Calculated properties

Task: estimate the DFT-r2SCAN result for Be and Fr on each other's sites in Fr2BeH4 (Pnma) (charge: 0) (remark: ends as another defect, in which an exchanged atom lies far from the site that it was given).
Answer: E$_f$ (close antisite pair) 3.62 eV

Q: What does DFT-r2SCAN give for paired Sn-on-Zn and Zn-on-Sn antisites in YZnSn$_2$ intermetallic (P4/nmm) (charge: 0)?
A: The E$_f$ (close antisite pair) is 0.94 eV.

Task: estimate the r²SCAN+rVV10 result for paired Br-on-C and C-on-Br antisites in Pr$_3$CBr$_5$ (P$\bar{1}$) (charge: 0) (remark: ends as another defect, in which an exchanged atom lies far from the site that it was given).
Answer: E$_f$ (close antisite pair) 4.15 eV

Q: What does DFT-r2SCAN give for paired C-on-W and W-on-C antisites in orthorhombic W$_2$C (charge: 0) (remark: ends as another defect, in which an exchanged atom lies far from the site that it was given)?
A: The E$_f$ (close antisite pair) is 10.26 eV.

Q: What does r²SCAN+U give for paired Mn-on-Si and Si-on-Mn antisites in MnSiO$_3$ (C2/c) (charge: 0)?
A: The E$_f$ (close antisite pair) is 2.26 eV.

Task: estimate the DFT-r2SCAN result for paired Ge-on-Ta and Ta-on-Ge antisites in RbGe$_3$TaO$_9$ (P$\bar{6}$c2) (charge: 0).
Answer: E$_f$ (close antisite pair) 1.52 eV

Task: estimate the DFT-r2SCAN result for paired Ni-on-Si and Si-on-Ni antisites in scandium nickel silicide Sc$_3$NiSi$_3$ (C2/m) (charge: 0).
Answer: E$_f$ (close antisite pair) 1.72 eV

Q: What does DFT-r2SCAN give for paired Hf-on-N and N-on-Hf antisites in hafnium nitride Hf$_5$N$_2$ (C2/c) (charge: 0) (remark: ends as another defect, in which an exchanged atom lies far from the site that it was given)?
A: The E$_f$ (close antisite pair) is 8.49 eV.

Q: What does r²SCAN+U give for paired Mo-on-Ta and Ta-on-Mo antisites in tantalum molybdenum oxide TaMo$_2$O$_8$ (Cm) (charge: 0)?
A: The E$_f$ (close antisite pair) is 0.06 eV.

Q: What does r²SCAN+rVV10 give for paired As-on-Th and Th-on-As antisites in thorium arsenide Th$_3$As$_4$ (I$\bar{4}$3d) (charge: 0)?
A: The E$_f$ (close antisite pair) is 10.50 eV.

Q: What does DFT-r2SCAN give for paired Ca-on-Sb and Sb-on-Ca antisites in Ca$_3$SbO$_6$ (R$\bar{3}$) (charge: 0)?
A: The E$_f$ (close antisite pair) is 1.87 eV.

Task: estimate the DFT-r2SCAN result for Cr and Zn on each other's sites in ZnCr2Se4 (Fd-3m) (charge: 0).
Answer: E$_f$ (close antisite pair) 1.94 eV

Q: What does r²SCAN+rVV10 give for paired S-on-Se and Se-on-S antisites in WSeS (P$\bar{6}$m2) (charge: 0)?
A: The E$_f$ (close antisite pair) is -0.13 eV.

Q: What does DFT-r2SCAN give for paired C-on-N and N-on-C antisites in CdCN$_2$ (R$\bar{3}$m) (charge: 0)?
A: The E$_f$ (close antisite pair) is 2.58 eV.

Task: estimate the DFT-r2SCAN result for Bi and O on each other's sites in BiO2 (C2/c) (charge: 0) (remark: ends as another defect, in which an exchanged atom lies far from the site that it was given).
Answer: E$_f$ (close antisite pair) 7.65 eV

Task: estimate the DFT-r2SCAN result for paired Ru-on-Sr and Sr-on-Ru antisites in Ruddlesden–Popper Sr$_3$Ru$_2$O$_7$ (I4/mmm) (charge: 0).
Answer: E$_f$ (close antisite pair) 5.25 eV

Task: estimate the DFT-r2SCAN result for paired Ag-on-Si and Si-on-Ag antisites in yttrium silver silicide YAgSi (P$\bar{6}$2m) (charge: 0).
Answer: E$_f$ (close antisite pair) 1.58 eV

Q: What does DFT-r2SCAN give for paired Si-on-Sr and Sr-on-Si antisites in CrB-type SrSi (charge: 0) (remark: ends as another defect, in which an exchanged atom lies far from the site that it was given)?
A: The E$_f$ (close antisite pair) is 4.79 eV.

Q: What does DFT-r2SCAN give for paired As-on-Ni and Ni-on-As antisites in LaNi$_2$AsN (Cmcm) (charge: 0)?
A: The E$_f$ (close antisite pair) is 3.04 eV.

Q: What does r²SCAN+rVV10 give for paired Te-on-Zn and Zn-on-Te antisites in ordered ZnTe$_{0.5}$Se$_{0.5}$ (P3m1) (charge: 0)?
A: The E$_f$ (close antisite pair) is 4.55 eV.

Task: estimate the r²SCAN+rVV10 result for paired Cd-on-Mg and Mg-on-Cd antisites in ordered Mg$_{0.125}$Cd$_{0.875}$Te (F$\bar{4}$3m) (charge: 0).
Answer: E$_f$ (close antisite pair) 0.00 eV

Task: estimate the r²SCAN+U result for paired Mg-on-Mo and Mo-on-Mg antisites in majindeite (Mg$_2$Mo$_3$O$_8$) (charge: 0).
Answer: E$_f$ (close antisite pair) 0.73 eV

Q: What does DFT-r2SCAN give for paired Al-on-Rh and Rh-on-Al antisites in Rh$_2$Al$_5$ intermetallic (P6$_3$/mmc) (charge: 0)?
A: The E$_f$ (close antisite pair) is 1.67 eV.

Q: What does r²SCAN+rVV10 give for paired N-on-O and O-on-N antisites in CH$_3$CsN$_2$O (P2$_1$2$_1$2$_1$) (charge: 0) (remark: ends as another defect, in which an exchanged atom lies far from the site that it was given)?
A: The E$_f$ (close antisite pair) is 0.86 eV.